Simulation summary

Compound, Space group, Functional, Real part of the dielectric function at 633 nm, Imaginary dielectric function ε_2(633 nm)
BaYCuSi3, Fmmm, r2SCAN meta-GGA, 6.4, 16
orthorhombic AuSc₆Zn₅, Cmmm, r2SCAN meta-GGA, 0.59, 15